When TiNbC2 (P4/mmm, no. 123) is calculated with PW91, the volume is 11 Å³/atom. When WMoMnB2 (Cmmm) is calculated with GGA-PBE, the density of states within about 0.2 eV of the Fermi level is 0.473 states/eV per atom, the spin polarisation near the Fermi level is 7.83 % and the largest spin moment on one atom is 1.841 μB. When GaTaS2Se2 (Pm, no. 6) is calculated with PET-OMat-S (machine-learned potential) (remark: doubtful: it includes the strain energy of another functional's geometry), the formation energy is -0.6 eV/atom. We ran vdW-DF2 on NbPtTe4 (C2/m, no. 12) (remark: doubtful: it relaxed to a cell whose proportions differ from the given one's by over 8%) and found that its calculated band gap is 0.0 eV.